Calculated properties

HISS run on an O vacancy in amorphous In-Ga-Zn oxide (In:Ga:Zn = 4:1:1), mean over sites (remark: a learned potential made the glass; leaves out levels buried in the valence band, so may be too shallow; some of its traps are shallow in r2SCAN, and may ionise in a larger cell) finished: occupied defect Kohn–Sham eigenvalue relative to the CBM, charge 0 = -1.47 eV
PBEsol ΔSCF on HSE06 geometries run on Al-doped HfO2/SiO2 on Si(001), Si atom (bonded to 3 Si at 2.35 to 2.37 Å; 0.0 Å from the defect's centre; 0.4 Å into the Si from the Si/SiO2 interface at the channel's lower face) at a Si dangling bond (backed by three Si) (charge -1; 0.4 Å into the Si from the Si/SiO2 interface at the channel's lower face) in a stack (remark: atoms' shifts narrowly missed their lab check; one small model of the interface; the frozen core made Si's shifts 12% too large in test molecules) finished: ΔBE (Si 2p, same atom, with defect minus without) = -1.19 eV, initial-state Si 2p binding energy shift relative to the same atom in the defect-free structure = -0.89 eV, Si 2p ΔBE, final-state part (with defect minus without, same atom) = -0.30 eV
r2SCAN+rVV10 run on amorphous HfSiO4, reaction Si-O + H2O → Si-OH + H-O of one molecule with one Si-O bond, at one 1.68 Å bond picked for a low product, with the attacked Si bonded to 4 O, and the leaving O to 2 Si at an angle of 130° to the bond, at the transition state (remark: a learned potential made the glass; other bonds change too) finished: q_Bader(attacked Si) = 3.17 e, AIM charge on the departing oxygen atom = -1.53 e, q_Bader(O of the molecule) = -1.37 e, Bader charge on the transferred H atom = 0.67 e
r2SCAN meta-GGA run on amorphous multicomponent oxide with In, Ga and Zn cations in a mole ratio of 1:3:2, O atom (neighbours Ga at 1.87 Å (which has 4 O), Ga at 1.87 Å (4 O), Ga at 1.88 Å (4 O)), defect-free quenched configuration #4 (remark: not checked against measurements; a learned potential made the glass) finished: O 1s BE shift (initial state only) vs. mean O BE of the defect-free film = 0.58 eV
transition-state theory on rev-vdW-DF2//r2SCAN+rVV10 run on pristine (100) surface of TiN, reaction Si2Cl6 → Si(SiCl3)Cl2* + Cl*, surface cell area 1.16 nm², p = 10 Pa (remark: this method missed its lab check on sticking probabilities; a lower path may exist; an unconfirmed saddle; the adsorbed molecule has a nearly broken bond; with estimated vibrations) finished: log10 of the rate constant from the adsorbed state in s⁻¹ at 250 °C = 10.1
r2SCAN+rVV10 run on clean tungsten (110) surface, reaction Hf(NMe2)4 → Hf(NMe2)3* + NMe2* (Hf(NMe2)4 = tetrakis(dimethylamido)hafnium) at a full inhibitor layer of (dimethylamino)trimethylsilane (bound by SiMe3(NMe2) → SiC5H14N* + ½ H2; 2.0 per nm²), lateral cell area: 1.48 nm² (remark: an unconfirmed saddle; other bonds change too; the inhibitors move aside, over an unknown barrier) finished: atoms-in-molecules (AIM) charge of the reacting W atom at the transition state = 0.34 e, atoms-in-molecules (AIM) charge of the reacting Hf atom at the transition state = 2.34 e, atoms-in-molecules (AIM) charge of the reacting N atom at the transition state = -1.16 e
RPBE run on interstitial O at the coincidence interface of B20 CoSi(001) with Ru(0001), one solute per 0.96 nm² of interface, lattice-matched at 5:15 surface cells with a 11.6° twist, mismatch strain of 2.5% and -1.4% taken up by Ru (remark: the same calculation in r2SCAN missed its lab check; an idealized interface, with no sites tried inside the Ru; the interface was relaxed in a higher electronic state; the host has moments that may be an artifact; the conductor would break within itself first) finished: Δ(2γ_int) per solute atom in the Rice-Wang model, solute on the CoSi fracture surface (negative = embrittling) = -2.18 eV
GGA-PBEsol run on H/Si(001)-(2×1) (fully covered apart from the reacting sites), band of the Si-Cl stretch of Cl bonded to Si (2 modes per cell) at the reacting site after the step SiH2Cl2(g) → SiH2Cl* + Cl* (at the two atoms of one dimer (bare Si and bare Sn)), lateral cell size 2.4 nm² (remark: the product may have lower forms) finished: bond length averaged over the stretching bonds = 2.076 Å
r2SCAN meta-GGA run on amorphous InGaZnO4, O atom (bonded to 1 In, 1 Ga and 1 Zn at 1.83 to 2.04 Å), defect-free, quenched sample 3 (remark: such values missed their lab check; a learned potential made the glass) finished: nuclear quadrupole coupling constant C_Q of ¹⁷O = 4.53 MHz, η (EFG) = 0.69
r2SCAN-D4//ωB97X-D3(BJ) run on gas-phase dissociative electron attachment e⁻ + PMe2(SMe) → PMe(SMe)⁻ + CH3 (remark: not checked against measurements) finished: reaction threshold energy from thermochemistry at 0 K = 1.62 eV
PBEsol ΔSCF on r2SCAN+rVV10 geometries run on non-crystalline HfO2 carrying 6.7 OH per nm² of surface, surface Hf atom (bonded to 6 O, and to N of the adsorbate; 1.4 Å below the adsorbate-free surface's top heavy atom) beside intact adsorbed HfCp(NMe2)3, coverage = 0.84/nm2 (remark: its lab check passed, but had no case like this; one small patch, and a learned potential made the glass; its calibration, in a metal, may not carry over; at best metastable, as a reacted form is lower; a bond of the surface opens; less sure for a transition metal in a compound) finished: BE(Hf 4f7/2) relative to E_vac of the surface prior to adsorption (single-line experimental calibration) = 20.62 eV
r2SCAN+rVV10 run on Si44N62H26 model of a-SiN:H with 20% hydrogen content, reaction Si-N + CH3OH → Si-OCH3 + H-N of one molecule with one Si-N bond, transition-state structure, one representative bond of initial length 1.76 Å between the attacked Si (bound to 4 N) and the departing N (bound to 3 Si, at 120° and 122° to the bond) (remark: the glass is a bond-switching model; the highest of 2 saddles; the attacked bond doesn't fully break; a higher saddle may lie on the way) finished: distance between the attacked Si and the leaving N = 1.93 Å, Si···O separation of the attacked centre and the guest molecule's O = 1.88 Å, interatomic distance between the reacting molecule's O and the migrating H = 1.72 Å, d(N_leaving–H_transferred) = 1.03 Å